formula & symmetry & theory & result \\
\hline
La$_{2}$LuS$_{3}$ & P$\bar{3}$m1 & DFT-r2SCAN & n(S 3p) per atom summed over filled states 4.5; occupied S 3p band center relative to the Fermi level -5.02 eV \\
Mg2ZnSnF8 & Cmmm & DFT-r2SCAN & n(F 2p) per atom summed over filled states 5.8; F 2p-band center vs. VBM (occupied states) -4.73 eV \\
K$_{2}$NaAgSe$_{2}$ & Ibam & r2SCAN+rVV10 & n(K 3p) per atom summed over filled states 6.0; K 3p-band center vs. VBM (occupied states) -13.80 eV; n(Ag 4d) per atom summed over filled states 9.9; Ag 4d-band center vs. VBM (occupied states) -3.15 eV; n(Se 4p) per atom summed over filled states 5.3; Se 4p-band center vs. VBM (occupied states) -1.45 eV \\
Sr$_{2}$Zn$_{4}$Sn$_{3}$Ge & P$\bar{4}$m2 & DFT-r2SCAN & n(Zn 3d) per atom summed over filled states 10; occupied Zn 3d band center relative to the Fermi level -7.77 eV; n(Sn 5s) per atom summed over filled states 1.7; occupied Sn 5s band center relative to the Fermi level -7.68 eV; n(Sn 5p) per atom summed over filled states 3.9; occupied Sn 5p band center relative to the Fermi level -2.71 eV \\